DFT results

Compound, Case, Functional, Remark, Result
amorphous InGaZnO4, "In atom (bonded to 5 O; to 6 O without the defect; 2.47 Å from the defect) at an O vacancy (charge 0; the missing O was bonded to 3 In and 1 Zn; nearest metals Zn at 1.6 Å, In at 1.6 Å, In at 2.3 Å, In at 2.5 Å and Ga at 3.6 Å)", HSE06 on r2SCAN geometries, "such values missed their lab check, which had only other elements; a learned potential made the glass", quadrupole coupling constant C_Q of ¹¹⁵In -190 MHz
W(NtBu)2(NMe2)2 adsorbed on α-cristobalite SiO2(101) with 4.9 Si-CH3 per nm², "coverage 0.61 per nm², intact", r2SCAN+rVV10, not checked against measurements, "adsorption energy, negative when adsorption is favourable -0.62 eV"
reaction [TaO(OH)3(H2O)2] + NH3 ⇌ [TaO(NH3)(OH)3(H2O)] + H2O in aqueous solution, -, PBE0-D3(BJ)/SMD//B3LYP-D4 with 12 explicit outer waters, "not checked against measurements, and ωB97M-V/SMD's mean absolute error on binding constants is 1.8 log units", decimal logarithm of the equilibrium constant K at 25 °C 4.2
"OH adsorbed on fluorinated monoclinic HfO2(001), with 7.6 bridging F per nm²", "coverage 0.95 per nm², intact", RPBE-D3//r2SCAN+rVV10, "not checked against measurements; one of several forms of this termination; the surface is metastable, as it has a lower form", "adsorption energy, negative when adsorption is favourable -1.20 eV"
clean (0001) facet of Ru, "trichloro(cyclopentadienyl)hafnium adsorbed on a full inhibitor layer of aniline (bound by aniline → C6H6N* + ½ H2; 1.9 per nm²), less one molecule per cell,, 1.57 nm² cell", r2SCAN+rVV10, -, d_min(Cl_molecule–Ru_surface) 2.47 Å; d_min(Hf_molecule–Ru_surface) 2.67 Å; precursor Hf height above the top non-hydrogen atom of the undisturbed layer 0.2 Å; net Bader charge of the adsorbed molecule -0.35 e
amorphous Si3N4 with 4.3 NH2 and 4.3 NH per nm², "reaction [CHO2]* + MoO2Cl2 → Cl* + [CHO2]MoO2Cl at a full inhibitor layer of HCOOH (bound by HCOOH + NH2* → CHO2* + NH3; 4.3 per nm²), less one molecule per cell,, 1.16 nm² cell", HSE06-D3(BJ)//r2SCAN+rVV10, not checked against measurements; its edge-sharing tetrahedra may be unusually reactive; one patch of a glass that a learned potential made; the separated products may be too high; the slab has a lower form, reaction energy from the separated reactants to the separated products 0.54 eV
formation of 2 SiH3* from Si2H6* on Mo(110) at a precoverage of 2.9 (CH3)3CN nm⁻², 1.75 nm² cell, harmonic transition-state theory on RPBE//rev-vdW-DF2, "it may split as it lands; the path may rise further; only an estimate, as no saddle converged; the reactant is unbound in this method, so this means little", base-10 logarithm of the forward reaction rate constant in s⁻¹ at 200 °C 2.4; base-10 logarithm of the forward reaction rate constant in s⁻¹ at 300 °C 4.0; base-10 logarithm of the forward reaction rate constant in s⁻¹ at 400 °C 5.0
Si(110):H with one H on every atop site, "band of the antisymmetric C-H stretch of CH3 bonded to Si (6 modes per cell) at the reacting site after the step Si-H* + SiMe3(NMe2) → Si-SiMe3* + HNMe2, 1.3 nm² cell", r2SCAN+rVV10, the product may have lower forms, lowest harmonic frequency in the band 3091 1/cm; harmonic vibrational frequency of the band's highest mode 3121 1/cm